r2SCAN+rVV10 with PBEsol's Born charges and ε∞ predicts that rutile TiO2 with 2 Al for Ti and 1 O vacancy in 16 formula units (lowest arrangement found, (100) film clamped to the lattice of RuO2, space group P1, the ideal rutile cell's axes, single domain at 0 K and fixed strain) (remark: this method missed its lab check; the rutile cell can't hold a distortion that may lower it; the cell is polar, so this may be a frozen ferroelectric's response; undoped rutile TiO2 comes out much too soft) has an effective out-of-plane k value over ±1 MV/cm of 67.9, an out-of-plane ΔP at 1 MV/cm (stiffer polarity) of 5.83 μC/cm2 and a dielectric energy storage density under 1 MV/cm perpendicular to the film for the stiffer field sign of 2.88 J/cm³.

r2SCAN+rVV10 with PBEsol's Born charges and ε∞ gives perovskite SrTiO3 with 7 Sr replaced by Ca in a supercell of 8 formula units (one quasi-random cell, stress-free, space group Pm, pseudocubic axes a ≤ b ≤ c, single domain at 0 K and fixed strain) (remark: this method missed its lab check; functionals disagree on how polar it is; seems to include a switch that may be irreversible; the cell is polar, so this may be a frozen ferroelectric's response; omits the quantum motion that keeps real SrTiO3 non-polar) an effective dielectric constant along the b axis over a ±1 MV/cm field range of 209, a change in b-axis polarization from 0 to 1 MV/cm, for the stiffer sign of the field of 14.78 μC/cm2, an energy storage density at 1 MV/cm along b, in the stiffer direction of 5.11 J/cm³, an induced polarization ΔP at E = 1 MV/cm in the more polarizable sense of b of 22.09 μC/cm2 and a stored energy density ∫E dP from 0 to 1 MV/cm along b, on the softer side of the P–E curve of 6.42 J/cm³.

DFT (PBEsol) gives a (001)-oriented SrTiO3/CaTiO3 perovskite superlattice (1 and 1 cation planes in turn, stress-free, space group Pmc21, pseudocubic axes a ≤ b, single domain at 0 K and fixed strain) (remark: the same calculation in r2SCAN+rVV10 missed its lab check; the cell is polar, so this may be a frozen ferroelectric's response; omits the quantum motion that keeps real SrTiO3 non-polar) a finite-field dielectric constant along the stacking direction between ±1 MV/cm of 201, an induced polarization perpendicular to the layers at E = 1 MV/cm of 17.69 μC/cm2 and an energy-storage density W at E = 1 MV/cm (E ⊥ layers) of 6.26 J/cm³.

DFT (PBEsol) gives rutile-phase TiO2 containing 2 Al in place of Ti and 1 vacant O site per 8 formula units (fully strained single-domain (101) epilayer on MoO2, lowest-energy configuration sampled, SG P1, axes as in ideal rutile, at 0 K and constant strain) (remark: the same calculation in r2SCAN+rVV10 missed its lab check; the cell is polar, so this may be a frozen ferroelectric's response; undoped rutile TiO2 comes out much too soft) an effective out-of-plane k value over ±1 MV/cm of 73.6, an out-of-plane ΔP at 1 MV/cm (stiffer polarity) of 6.14 μC/cm2 and a dielectric energy storage density under 1 MV/cm perpendicular to the film for the stiffer field sign of 2.97 J/cm³.

DFT (PBEsol) gives the Ruddlesden–Popper (RP) compound Ba3Zr2O7 ((001) film at 0% biaxial strain, space group Cmcm, the ideal Ruddlesden-Popper cell's axes a ≤ b, single domain at 0 K and fixed strain) (remark: not checked against measurements; functionals give different space groups) an effective out-of-plane k value over ±1 MV/cm of 25.7, a field-induced polarization perpendicular to the film at 1 MV/cm of 2.19 μC/cm2 and a stored energy density at an out-of-plane field of 1 MV/cm of 1.09 J/cm³.

r2SCAN+rVV10 with PBEsol's Born charges and ε∞ predicts that rock-salt MgO with 2 Be for Mg in 16 formula units (one quasi-random cell, (001) film clamped to the lattice of TiN, space group P1, pseudocubic axes a ≤ b, single domain at 0 K and fixed strain) (remark: not checked against measurements; r2SCAN+rVV10 misses the rise in permittivity seen in real (Be,Mg)O films) has an effective out-of-plane k value over ±1 MV/cm of 8.63, an out-of-plane ΔP at 1 MV/cm (stiffer polarity) of 0.68 μC/cm2 and a dielectric energy storage density under 1 MV/cm perpendicular to the film for the stiffer field sign of 0.33 J/cm³.

r2SCAN+rVV10 with PBEsol's Born charges and ε∞ predicts that a (110) superlattice of rock-salt SrO and BaO (1 and 1 cation planes in turn, stress-free, space group P4mm, pseudocubic axes a ≤ b, single domain at 0 K and fixed strain) (remark: not checked against measurements; functionals disagree on how polar it is; the cell is polar, so this may be a frozen ferroelectric's response) has a finite-field dielectric constant along the stacking direction between ±1 MV/cm of 49.4, an induced polarization perpendicular to the layers at E = 1 MV/cm of 4.28 μC/cm2 and an energy-storage density W at E = 1 MV/cm (E ⊥ layers) of 2.08 J/cm³.

DFT-LDA gives the rutile modification of TiO2 ((101) film at -2% biaxial strain, space group P21/c, the ideal rutile cell's axes, single domain at 0 K and fixed strain) (remark: the same calculation in r2SCAN+rVV10 missed its lab check; undoped rutile TiO2 comes out much too soft) an effective out-of-plane k value over ±1 MV/cm of 212, a field-induced polarization perpendicular to the film at 1 MV/cm of 18.70 μC/cm2 and a stored energy density at an out-of-plane field of 1 MV/cm of 8.74 J/cm³.

DFT (PBEsol) gives BaZrO3 (perovskite) (pseudomorphic (001) layer, in-plane strain εxx = εyy = 0%, C2/m, pseudocubic axes b ≥ a, one domain, constant-strain conditions at 0 K) (remark: not checked against measurements; its symmetry isn't settled) an effective out-of-plane k value over ±1 MV/cm of 54.3, a field-induced polarization perpendicular to the film at 1 MV/cm of 4.72 μC/cm2 and a stored energy density at an out-of-plane field of 1 MV/cm of 2.39 J/cm³.

DFT-LDA gives rutile TiO2 with 2 La for Ti and 1 O vacancy in 8 formula units (lowest arrangement found, (110) film clamped to the lattice of SnO2, space group P1, the ideal rutile cell's axes a ≤ b, single domain at 0 K and fixed strain) (remark: the same calculation in r2SCAN+rVV10 missed its lab check; the rutile cell is probably only metastable; the rutile cell is partly reconstructed; functionals disagree on how polar it is; for one orientation of the dopants; undoped rutile TiO2 comes out much too soft) an effective out-of-plane k value over ±1 MV/cm of 16.1, a field-induced polarization perpendicular to the film at 1 MV/cm of 1.34 μC/cm2 and a stored energy density at an out-of-plane field of 1 MV/cm of 0.67 J/cm³.

r2SCAN+rVV10 with PBEsol's Born charges and ε∞ predicts that TiO2:Ga,H (rutile, 1 Ga_Ti + 1 H_i in 16 f.u.) (lowest-energy configuration found, relaxed to zero stress, space group P1, ideal rutile axes with a ≤ b, single domain at 0 K and constant strain) (remark: this method missed its lab check; the rutile cell can't hold a distortion that may lower it; the cell is polar, so this may be a frozen ferroelectric's response; undoped rutile TiO2 comes out much too soft) has an effective k value along c over ±1 MV/cm of 221, a polarization change ΔP from 0 to 1 MV/cm along the stiffer of the ±c directions of 19.32 μC/cm2, an electrostatic energy density stored under a c-axis field of 1 MV/cm in the stiffer sense of 8.65 J/cm³, an induced polarization at 1 MV/cm in the softer direction along the c axis of 19.71 μC/cm2 and an electrostatic energy density stored under a field of 1 MV/cm applied in the softer sense of the c axis of 8.93 J/cm³.

DFT (PBEsol) predicts that rutile TiO2–HfO2 with (001) superlattice ordering (1 and 3 cation planes in turn, stress-free, space group Cmmm, the ideal rutile cell's axes a ≤ b, single domain at 0 K and fixed strain) (remark: the same calculation in r2SCAN+rVV10 missed its lab check; undoped rutile TiO2 comes out much too soft) has a finite-field dielectric constant along the stacking direction between ±1 MV/cm of 62.8, an induced polarization perpendicular to the layers at E = 1 MV/cm of 5.47 μC/cm2 and an energy-storage density W at E = 1 MV/cm (E ⊥ layers) of 2.70 J/cm³.

r2SCAN+rVV10 with PBEsol's Born charges and ε∞ gives a perovskite BaTiO3 supercell of 8 formula units with 2 Ti replaced by Y and 1 O removed (most stable configuration found, fully relaxed, P1 symmetry, pseudocubic a ≤ b ≤ c, clamped single-domain values at 0 K) (remark: this method missed its lab check) an effective k value along c over ±1 MV/cm of 25.7, a polarization change ΔP from 0 to 1 MV/cm along the stiffer of the ±c directions of 2.14 μC/cm2, an electrostatic energy density stored under a c-axis field of 1 MV/cm in the stiffer sense of 1.06 J/cm³, an induced polarization at 1 MV/cm in the softer direction along the c axis of 2.24 μC/cm2 and an electrostatic energy density stored under a field of 1 MV/cm applied in the softer sense of the c axis of 1.12 J/cm³.

DFT-LDA gives perovskite SrTiO3 with 4 Ca for Sr in 8 formula units (one quasi-random cell, (111) film at 0% biaxial strain, space group P1, pseudocubic axes a ≤ b ≤ c, single domain at 0 K and fixed strain) (remark: the same calculation in r2SCAN+rVV10 missed its lab check; the perovskite cell's tilts and polarity may come from its cation order; the cell is polar, so this may be a frozen ferroelectric's response; omits the quantum motion that keeps real SrTiO3 non-polar) an effective out-of-plane k value over ±1 MV/cm of 142, an out-of-plane ΔP at 1 MV/cm (stiffer polarity) of 9.91 μC/cm2 and a dielectric energy storage density under 1 MV/cm perpendicular to the film for the stiffer field sign of 4.17 J/cm³.

DFT-LDA gives rutile TiO2–SiO2 with (001) superlattice ordering (alternating 7 and 1 cation planes, relaxed to zero stress, space group C2/m, ideal rutile axes with a ≤ b, single-domain response at constant strain and 0 K) (remark: the same calculation in r2SCAN+rVV10 missed its lab check; undoped rutile TiO2 comes out much too soft) a finite-field dielectric constant along the stacking direction between ±1 MV/cm of 128, an induced polarization perpendicular to the layers at E = 1 MV/cm of 11.27 μC/cm2 and an energy-storage density W at E = 1 MV/cm (E ⊥ layers) of 5.51 J/cm³.

DFT-LDA gives perovskite (SrTiO3)_4 containing 1 Sr-site La and 1 Ti-site Al (most stable arrangement found, (001)-oriented film, +2% in-plane biaxial strain, P1 symmetry, pseudocubic a ≤ b, monodomain, clamped-cell response at 0 K) (remark: the same calculation in r2SCAN+rVV10 missed its lab check; functionals disagree on how polar it is; for one orientation of the dopants; the cell is polar, so this may be a frozen ferroelectric's response; its symmetry isn't settled; omits the quantum motion that keeps real SrTiO3 non-polar) an effective out-of-plane k value over ±1 MV/cm of 50.3, an out-of-plane ΔP at 1 MV/cm (stiffer polarity) of 4.25 μC/cm2 and a dielectric energy storage density under 1 MV/cm perpendicular to the film for the stiffer field sign of 2.11 J/cm³.

r2SCAN+rVV10 with PBEsol's Born charges and ε∞ predicts that perovskite SrTiO3 with 2 Sc for Ti and 1 O vacancy in 8 formula units (lowest arrangement found, stress-free, space group P1, pseudocubic axes a ≤ b ≤ c, single domain at 0 K and fixed strain) (remark: this method missed its lab check; seems to include a switch that may be irreversible; the cell is polar, so this may be a frozen ferroelectric's response; omits the quantum motion that keeps real SrTiO3 non-polar) has an effective dielectric constant along the b axis over a ±1 MV/cm field range of 153, a change in b-axis polarization from 0 to 1 MV/cm, for the stiffer sign of the field of 7.58 μC/cm2, an energy storage density at 1 MV/cm along b, in the stiffer direction of 3.06 J/cm³, an induced polarization ΔP at E = 1 MV/cm in the more polarizable sense of b of 19.32 μC/cm2 and a stored energy density ∫E dP from 0 to 1 MV/cm along b, on the softer side of the P–E curve of 3.05 J/cm³.

r2SCAN+rVV10 with PBEsol's Born charges and ε∞ predicts that perovskite CaTiO3 with 1 Si for Ti in 8 formula units (stress-free, space group P-1, pseudocubic axes a ≤ b ≤ c, single domain at 0 K and fixed strain) (remark: this method missed its lab check; r2SCAN+rVV10 overestimates undoped CaTiO3's permittivity) has an effective k value along c over ±1 MV/cm of 129, a ΔPc at 1 MV/cm of 11.32 μC/cm2 and an energy storage density at 1 MV/cm along c of 4.74 J/cm³.

DFT-LDA gives anatase TiO2 with 2 In for Ti and 1 O vacancy in 12 formula units (lowest arrangement found, stress-free, space group P1, the ideal anatase cell's axes a ≤ b, single domain at 0 K and fixed strain) (remark: the same calculation in r2SCAN+rVV10 missed its lab check) an a-axis large-signal dielectric constant κ for a ±1 MV/cm field swing of 35.5, an induced polarization P_ind (1 MV/cm, E ∥ a, stiffer sense) of 3.02 μC/cm2, an energy storage density (ESD) at 1 MV/cm in the stiffer of the ±a directions of 1.50 J/cm³, a ΔPa at E = 1 MV/cm (softer polarity) of 3.09 μC/cm2 and an energy-storage density W at E = 1 MV/cm (E ∥ a, softer sense) of 1.55 J/cm³.

r2SCAN+rVV10 with PBEsol's Born charges and ε∞ predicts that the 8-formula-unit anatase TiO2 cell containing 1 La_Ti and 1 Cl_O (T = 0 K, single domain, strain fixed at the zero-stress geometry, most favorable configuration found, SG Cm, ideal anatase cell axes, a ≤ b) (remark: this method missed its lab check; the anatase cell is partly reconstructed; its symmetry isn't settled) has an a-axis large-signal dielectric constant κ for a ±1 MV/cm field swing of 33.8, a polarization change ΔP along a under an applied field of 1 MV/cm of 2.90 μC/cm2 and a Wst (1 MV/cm, E ∥ a) of 1.45 J/cm³.

DFT-LDA gives a (111) superlattice of perovskite SrTiO3 and BaTiO3 (3 and 1 cation planes in turn, stress-free, space group P1, pseudocubic axes a ≤ b ≤ c, single domain at 0 K and fixed strain) (remark: the same calculation in r2SCAN+rVV10 missed its lab check; seems to include a switch that may be irreversible; the cell is polar, so this may be a frozen ferroelectric's response; omits the quantum motion that keeps real SrTiO3 non-polar) a finite-field dielectric constant along the stacking direction between ±1 MV/cm of 303, a polarization induced by 1 MV/cm (normal to the layers, in the stiffer sense) of 21.17 μC/cm², an energy density stored at 1 MV/cm (normal to the layers, in the stiffer sense) of 5.39 J/cm³, a polarization induced by 1 MV/cm (normal to the layers, in the softer sense) of 32.29 μC/cm² and an energy density stored at 1 MV/cm (normal to the layers, in the softer sense) of 5.35 J/cm³.

DFT (PBEsol) predicts that rutile-phase TiO2 containing 2 Ga in place of Ti and 1 vacant O site per 8 formula units (lowest-energy configuration found, relaxed to zero stress, space group P1, ideal rutile axes with a ≤ b, single domain at 0 K and constant strain) (remark: the same calculation in r2SCAN+rVV10 missed its lab check; functionals disagree on whether it's polar; seems to include a switch that may be irreversible; the cell is polar, so this may be a frozen ferroelectric's response; undoped rutile TiO2 comes out much too soft) has an effective dielectric constant along the b axis over a ±1 MV/cm field range of 135, a change in b-axis polarization from 0 to 1 MV/cm, for the stiffer sign of the field of 10.28 μC/cm2, an energy storage density at 1 MV/cm along b, in the stiffer direction of 5.04 J/cm³, an induced polarization ΔP at E = 1 MV/cm in the more polarizable sense of b of 13.50 μC/cm2 and a stored energy density ∫E dP from 0 to 1 MV/cm along b, on the softer side of the P–E curve of 3.32 J/cm³.

r2SCAN+rVV10 with PBEsol's Born charges and ε∞ predicts that the rutile modification of TiO2 ((100) film coherently strained to MoO2, space group C2, axes of the ideal rutile cell, single domain at 0 K and constant strain) (remark: this method missed its lab check; undoped rutile TiO2 comes out much too soft) has an effective out-of-plane k value over ±1 MV/cm of 79.4, a field-induced polarization perpendicular to the film at 1 MV/cm of 6.94 μC/cm2 and a stored energy density at an out-of-plane field of 1 MV/cm of 3.54 J/cm³.

DFT-LDA predicts that rutile-phase TiO2 containing 2 Al in place of Ti and 1 vacant O site per 16 formula units (lowest arrangement found, (110) film strained 50% of the way to the lattice of MoO2, space group Cm, the ideal rutile cell's axes a ≤ b, single domain at 0 K and fixed strain) (remark: the same calculation in r2SCAN+rVV10 missed its lab check; the rutile cell can't hold a distortion that may lower it; for one orientation of the dopants; the cell is polar, so this may be a frozen ferroelectric's response; undoped rutile TiO2 comes out much too soft) has an effective out-of-plane k value over ±1 MV/cm of 52.7, an out-of-plane ΔP at 1 MV/cm (stiffer polarity) of 4.56 μC/cm2 and a dielectric energy storage density under 1 MV/cm perpendicular to the film for the stiffer field sign of 2.24 J/cm³.

r2SCAN+rVV10 with PBEsol's Born charges and ε∞ gives SrSnO3 (perovskite) (coherent (110) layer, biaxial misfit strain um = +2%, single Pnma domain, pseudo-cubic axes ordered a ≤ b, strain-clamped response at 0 K) (remark: not checked against measurements) an effective out-of-plane k value over ±1 MV/cm of 15.6, a field-induced polarization perpendicular to the film at 1 MV/cm of 1.30 μC/cm2 and a stored energy density at an out-of-plane field of 1 MV/cm of 0.66 J/cm³.

r2SCAN+rVV10 with PBEsol's Born charges and ε∞ gives rutile-phase TiO2 with 4 substitutional Hf on the Ti sublattice per 8-formula-unit supercell (T = 0 K, constant strain, monodomain, one unstressed quasi-random cell of Cm symmetry, axes as in the ideal rutile cell with a ≤ b) (remark: this method missed its lab check; the cell is polar, so this may be a frozen ferroelectric's response; undoped rutile TiO2 comes out much too soft) an effective k value along c over ±1 MV/cm of 99.1, a polarization change ΔP from 0 to 1 MV/cm along the stiffer of the ±c directions of 8.23 μC/cm2, an electrostatic energy density stored under a c-axis field of 1 MV/cm in the stiffer sense of 3.98 J/cm³, an induced polarization at 1 MV/cm in the softer direction along the c axis of 9.14 μC/cm2 and an electrostatic energy density stored under a field of 1 MV/cm applied in the softer sense of the c axis of 4.54 J/cm³.

DFT-LDA predicts that an anatase-type TiO2–ZrO2 superlattice with (100) stacking (1 and 1 cation planes in turn, stress-free, space group P21/m, the ideal anatase cell's axes, single domain at 0 K and fixed strain) (remark: the same calculation in r2SCAN+rVV10 missed its lab check) has a finite-field dielectric constant along the stacking direction between ±1 MV/cm of 25.2, an induced polarization perpendicular to the layers at E = 1 MV/cm of 2.14 μC/cm2 and an energy-storage density W at E = 1 MV/cm (E ⊥ layers) of 1.07 J/cm³.

DFT (PBEsol) predicts that rutile TiO2 with 1 Ti replaced by La and 1 O by F in a supercell of 16 formula units (single-domain Cm phase, lowest-energy configuration sampled, clamped at its stress-free lattice, 0 K, parent rutile axes ordered a ≤ b) (remark: the same calculation in r2SCAN+rVV10 missed its lab check; the rutile cell is partly reconstructed; the rutile cell can't hold a distortion that may lower it; the cell is polar, so this may be a frozen ferroelectric's response; undoped rutile TiO2 comes out much too soft) has an effective dielectric constant along the b axis over a ±1 MV/cm field range of 115, a change in b-axis polarization from 0 to 1 MV/cm, for the stiffer sign of the field of 9.49 μC/cm2, an energy storage density at 1 MV/cm along b, in the stiffer direction of 3.88 J/cm³, an induced polarization ΔP at E = 1 MV/cm in the more polarizable sense of b of 10.70 μC/cm2 and a stored energy density ∫E dP from 0 to 1 MV/cm along b, on the softer side of the P–E curve of 4.17 J/cm³.

DFT-LDA predicts that anatase TiO2 with 5 Zr for Ti in 8 formula units (one quasi-random cell, stress-free, space group P2, the ideal anatase cell's axes a ≤ b, single domain at 0 K and fixed strain) (remark: the same calculation in r2SCAN+rVV10 missed its lab check) has an effective dielectric constant along the b axis over a ±1 MV/cm field range of 25.4, a change in b-axis polarization from 0 to 1 MV/cm, for the stiffer sign of the field of 2.15 μC/cm2, an energy storage density at 1 MV/cm along b, in the stiffer direction of 1.07 J/cm³, an induced polarization ΔP at E = 1 MV/cm in the more polarizable sense of b of 2.17 μC/cm2 and a stored energy density ∫E dP from 0 to 1 MV/cm along b, on the softer side of the P–E curve of 1.09 J/cm³.

DFT-LDA predicts that the Ruddlesden–Popper (RP) compound Ca3Hf2O7 ((001) film at +2% biaxial strain, space group Cmc21, the ideal Ruddlesden-Popper cell's axes a ≤ b, single domain at 0 K and fixed strain) (remark: not checked against measurements) has an effective out-of-plane k value over ±1 MV/cm of 18.4, a field-induced polarization perpendicular to the film at 1 MV/cm of 1.54 μC/cm2 and a stored energy density at an out-of-plane field of 1 MV/cm of 0.77 J/cm³.

r2SCAN+rVV10 with PBEsol's Born charges and ε∞ gives an anatase cell of 16 TiO2 units with 1 of its titanium atoms replaced by germanium (stress-free, space group P-4m2, the ideal anatase cell's axes a ≤ b, single domain at 0 K and fixed strain) (remark: this method missed its lab check) an effective dielectric constant along the b axis over a ±1 MV/cm field range of 49.5, an induced polarization ΔP along b at E = 1 MV/cm of 4.29 μC/cm2 and an energy storage density at 1 MV/cm along b of 2.15 J/cm³.

DFT-LDA gives perovskite SrTiO3 with 3 Ba for Sr in 4 formula units (lowest arrangement found, (001) film clamped to the lattice of SrMoO3, space group Pm, pseudocubic axes a ≤ b, single domain at 0 K and fixed strain) (remark: the same calculation in r2SCAN+rVV10 missed its lab check; for one orientation of the dopants; seems to include a switch that may be irreversible; the cell is polar, so this may be a frozen ferroelectric's response; omits the quantum motion that keeps real SrTiO3 non-polar) an effective out-of-plane k value over ±1 MV/cm of 264, an out-of-plane ΔP at 1 MV/cm (stiffer polarity) of 6.60 μC/cm2 and a dielectric energy storage density under 1 MV/cm perpendicular to the film for the stiffer field sign of 2.99 J/cm³.